Computed values

compound & case & functional & remark & mean anion–cation relative displacement [angstrom] & effective charge of an anion over its travel [e] \\
\hline
polar orthorhombic (Pca21) Hf0.25Zr0.75O2 with Ge on 3.12% of the cation sites & stress-free, one quasi-random Zr24Hf7GeO64 cell, uniform polarization reversal through the tetragonal structure & r²SCAN+rVV10 & - & 0.529 & -1.95 \\
6.25 cat% Y-doped polar orthorhombic HfO$_2$ (Pca21) with charge-compensating vacancies on 1.56% of the oxygen sites and dopants sequentially filling neighboring cation layers perpendicular to the c axis & stress-free Hf$_{30}$Y$_2$O$_{63}$ supercell, uniform polarization switching through the Pbcm phase, oxygen passing through the cation planes & r²SCAN+rVV10 & - & 0.693 & -2.03 \\
Sr-substituted polar orthorhombic ZrO$_2$ with Sr on 3.12% of cation sites, having compensating vacancies on 1.56% and uncompensated vacancies on 3.12% of its O sites & no applied stress, one quasirandom Zr$_{31}$SrO$_{61}$ supercell, single-domain homogeneous reversal by way of the T phase (P4_2/nmc) & r²SCAN+rVV10 & - & 0.513 & -1.98 \\
polar orthorhombic (Pca21) ZrO2 with Y on 12.5% of the cation sites and compensating vacancies on 3.12% of the O sites & (001) film at +2% biaxial strain, one quasi-random Zr28Y4O62 cell, uniform polarization reversal with the polar and spacer layers swapping roles & r²SCAN+rVV10 & a more distorted form of the stress-free polar phase is lower & 0.457 & -1.90 \\
Sc/P co-substituted Pca2₁ Hf$_{0.5}$Zr$_{0.5}$O$_2$ (Sc on 9.38% of cation sites, P on 9.38% of cation sites) & 0 GPa, one Hf$_{13}$Zr$_{13}$Sc$_3$P$_3$O$_{64}$ quasirandom supercell, spatially uniform +P to −P switching, cross-plane oxygen motion through Pbcm & r²SCAN+rVV10 & - & 0.836 & -2.07 \\
polar orthorhombic (Pca21) HfO2 with In on 6.25% of the cation sites and compensating vacancies on 1.56% of the O sites & (111) film at +2% biaxial strain, one quasi-random Hf30In2O63 cell, uniform polarization reversal with the polar and spacer layers swapping roles & r²SCAN+rVV10 & - & 0.507 & -1.93 \\
Ca/Ge co-substituted wurtzite AlN with cation-site fractions of 25% Ca and 25% Ge & zero stress, one Al$_{24}$Ca$_{12}$Ge$_{12}$N$_{48}$ SQS supercell, coherent switching path through the planar layered-hexagonal structure & r²SCAN+rVV10 & - & 1.182 & -3.03 \\
La- and H-doped o-HfO$_2$ (Pca2₁), La on 6.25% of cation sites and H on 3.12% of anion sites & 0 GPa, one Hf$_{30}$La$_2$O$_{62}$H$_2$ quasirandom supercell, spatially uniform +P to −P switching, cross-plane oxygen motion through Pbcm & r²SCAN+rVV10 & - & 0.710 & -1.97 \\